Calculated properties

We ran SG4 on Ru₂PtIn (I4/mmm) and found that its density of states within about 0.2 eV of the Fermi level is 0.986 states/eV per atom and its mean Fermi velocity is 3.009 10⁵ m/s.
We ran GGA-PBEsol on ordered Hf₀.₅Ti₀.₅W₃ (Cmmm) and found that its density of states within about 0.2 eV of the Fermi level is 0.894 states/eV per atom, its shear modulus (Hill average) is 82.02 GPa, its Young's modulus (Hill average) is 222.5 GPa, its Poisson's ratio (Hill average) is 0.356, its longitudinal speed of sound in a polycrystal is 4.623 km/s and its transverse speed of sound in a polycrystal is 2.183 km/s.